Calculated properties

[HSE06@PBE] CdZn2S2Se [P3m1], -2.4% biaxial strain in the (0001) plane: computed lowest direct bandgap = 1.500 eV
[HSE06] CdZn2In2O6 [R3m, #160]: computed lowest direct bandgap = 1.890 eV